Calculated properties

| Formula | Functional | Remark | Closest Co-Co approach [Å] | Minimum Co–Si separation [Å] | Closest Si-Si approach [Å] |
|---|---|---|---|---|---|
| the Σ83 (119)[1-10] symmetric tilt grain boundary in fluorite CoSi2 | r²SCAN | a lower structure may exist | 2.47 | 2.17 | 2.29 |
| the Σ11 (113) twin boundary in B20 CoSi | r²SCAN | - | 2.59 | 2.15 | 2.35 |